Calculated properties

1. Cu3In4 (space group I4/mmm): DFT-PBEsol mean density of states in a window of roughly ±0.2 eV centred on EF 0.364 states/eV per atom
2. TaNbS3Se (space group P3m1), +1.6% biaxial strain in the (0001) plane: LDA (VWN) mean density of states in a window of roughly ±0.2 eV centred on EF 0.864 states/eV per atom
3. InGaSb2N4 (space group P3m1), fixed InGaAl2N4 cell: r2SCAN+rVV10 mean density of states in a window of roughly ±0.2 eV centred on EF 0.171 states/eV per atom
4. Ta3Cr3N4 (space group P4mm): DFT-PBEsol (remark: doubtful) mean density of states in a window of roughly ±0.2 eV centred on EF 0.618 states/eV per atom
5. AgO (space group P42/mmc), (001) in-plane biaxial strain of +0.8%: DFT (r2SCAN) mean density of states in a window of roughly ±0.2 eV centred on EF 0.427 states/eV per atom, average vF 3.646 10⁵ m/s, E(ε) − E(0) 0.484 meV atom⁻¹, ⟨σ∥⟩ (tension positive) 0.885 GPa
6. Al4C2Ge (space group R3m), pressure: 2 GPa: DFT (LDA) mean density of states in a window of roughly ±0.2 eV centred on EF 0.250 states/eV per atom
7. Al2Nb (space group P6/mmm): RPBE mean density of states in a window of roughly ±0.2 eV centred on EF 0.632 states/eV per atom, average vF 4.095 10⁵ m/s
8. Ni2GeSi (space group Pmc21): LAK mean density of states in a window of roughly ±0.2 eV centred on EF 0.264 states/eV per atom